Simulation summary

formula & case & theory & remark & result \\
\hline
α-quartz germanium oxide & vacancy–Hf complex (V$_\text{O}$–Hf$_\text{Ge}$), charge +1, spin 1/2, about C1 symmetry, nucleus: Ge with 4 O at 1.73 to 1.75 Å, 3.19 Å from the atom with the most spin & DFT-HSE06 & this charge is never the stable one & e²qQ/h of ⁷³Ge 9.32 MHz; η$_{Q}$ 0.81; N↑ − N↓ in the atom's Voronoi cell 0.013 electrons; s-projected spin magnetization within the atom's PAW sphere 0.007 electrons; net p-electron spin within the atom's projector augmented-wave sphere 0.008 electrons; atomic d spin population ρ$_{d}$ (PAW sphere) 0.001 electrons \\
α-aluminium oxide & vacancy–Ge complex (V$_\text{Al}$–Ge$_\text{Al}$), charge -1, spin 1/2, about C1 symmetry, nucleus: Ge with 6 O at 1.84 to 1.95 Å, part of the defect, 7.94 Å from the atom with the most spin & PBEsol on HSE06 geometries & - & e²qQ/h of ⁷³Ge -6.98 MHz; N↑ − N↓ in the atom's Voronoi cell 0.000 electrons \\
hexagonal lanthanum(III) oxide & Ge–Al complex (Ge$_\text{La}$–Al$_\text{La}$), charge 0, spin 1/2, about C1 symmetry, nucleus: Ge with 3 O at 1.80 to 1.83 Å, part of the defect and with the most spin & DFT-HSE06 & this charge is never the stable one & e²qQ/h of ⁷³Ge -14.6 MHz; η$_{Q}$ 0.89; N↑ − N↓ in the atom's Voronoi cell 0.508 electrons; s-projected spin magnetization within the atom's PAW sphere 0.159 electrons; net p-electron spin within the atom's projector augmented-wave sphere 0.161 electrons; atomic d spin population ρ$_{d}$ (PAW sphere) 0.011 electrons \\